Formula	Space group	Case	Functional	Result
arsenopyrite (FeAsS)	-	-	DFT (r2SCAN)	total magnetic moment per atom 0.0 μ_B/atom
LaCsS₆	P4/nbm, no. 125	temperature: 300	DFT (r2SCAN)	r2SCAN Boltzmann-transport lattice thermal conductivity κl along the best-conducting direction at 300 K 0.86 W/m·K; lattice thermal conductivity along the least conductive direction at 300 K (BTE, r2SCAN) 0.55 W/m·K; highest-to-lowest directional ratio of lattice thermal conductivity κl at 300 K obtained by solving the BTE with r2SCAN force constants 1.58; lattice contribution to the thermal conductivity at 300 K (directional average, single isotope per element, r2SCAN + BTE) 0.76 W/m·K; mean phonon Γ/ω (r2SCAN, 300 K) 3.7 %; off-diagonal share of κ_lat at 300 K with the r2SCAN meta-GGA 18 %
Ga₈P₆Se₂S	C222₁, no. 20	-	DD-RSH-CAM with spin-orbit coupling	computed smallest vertical gap relative to the band gap Eg, both from DD-RSH-CAM 0.00 eV
GaPd	P2₁3, no. 198	-	DFT (r2SCAN)	crystal density 9.92 g cm⁻³; formation energy ΔEcp relative to the most competing phases -75 meV/atom; cohesive energy Ec 4.13 eV atom⁻¹; D(EF) 0.26 per eV per atom
SnGeO₃	R3̄, no. 148	-	r2SCAN+rVV10	total magnetic moment per atom 0.0 μ_B/atom
Cs2PtSb2	Cmcm	temperature: 200	Boltzmann equation in PET-MAD, on a structure that the potential relaxed and DFT didn't	average κL at 200 K (MLIP, BTE) 0.39 W/m·K; largest principal value of the lattice thermal conductivity tensor at 200 K (machine learning interatomic potential, phonon BTE) 0.46 W/m·K; phonon thermal conductivity κph in the direction where it is lowest, from the Boltzmann equation with an ML potential at 200 K 0.27 W/m·K; κph anisotropy ratio (max/min, 200 K, MLFF + BTE) 1.72; κL,avg (200 K, isotopically pure, BTE, MLIP) 0.39 W/m·K; average phonon linewidth-to-frequency ratio at 200 K from the Boltzmann transport equation with a machine-learned interatomic potential 5.2 %
Zn₂PdNb	Fm3̄m, no. 225	compare: mixture	PBEsol against the same mixture	energy above the competing phase assemblage at the GGA-PBEsol level 231 meV/atom
CoCuBe2	P4/mmm	-	DFT (r2SCAN)	electrical resistivity of a square nanowire 8 nm wide at 300 K (r2SCAN) 14.1 μΩ cm